{"compound": "clean (111) surface of copper", "system": "surface Cu atom (bonded to 9 Cu, and to Cl of the adsorbate; level with the adsorbate-free surface's top heavy atom; one of 3 alike) beside the adsorbed product of the step TaCl5 → TaCl4* + Cl*, at a coverage of 1.14/nm²", "method": "r2SCAN+rVV10", "remark": "the product may have lower forms", "Cu-Cu bond length (min) [Å]": 2.46, "maximum bond distance r_max(Cu–Cu) [Å]": 2.61, "r(Cu_surf–Cl_ads) [Å]": 2.33}